Simulation summary

Q: What does DFT-PBEsol give for Bi replacing Ga in β-Ga₂O₃ in C2/m, No. 12 (Ga_oct site, q = 0)?
A: The shortest Bi–O interatomic distance is 2.23 Å, the spring constant for stretching between bismuth and the closest oxygen atom is 7.0 eV/Å², the distance from Bi to each of its 2nd to 3rd closest O neighbors is 2.24 Å, the Bi–O stretching force constant for the 2nd to 3rd nearest O atoms is 6.8 eV/Å², the Bi–O distance (4th nearest O atom) is 2.32 Å and the Bi–O stretching force constant for the 4th nearest O atom is 3.8 eV/Å².

Task: estimate the hybrid DFT (HSE06) result for Bi replacing Al in alpha-Al₂O₃ (charge state +2).
Answer: nearest-neighbor Bi–O distance (3 O atoms) 2.00 Å, radial force constant kr between Bi and each of its 3 nearest O neighbours 18.5 eV/Å², Bi–O distance (4th to 6th nearest O atoms) 2.10 Å and bond-stretching force constant k between Bi and its 4th through 6th closest O atoms 10.2 eV/Å²